crystal & system & method & remark & d$_{min}$(H–Mo), adsorbate H to surface Mo [Å] \\
\hline
atomic H adsorbed on Mo(110) precovered with 1.7 PhEt per nm² & 1.75 nm² cell, PhEt: ethylbenzene & rev-vdW-DF2 & the search may have missed a lower arrangement of the layer & 1.94 \\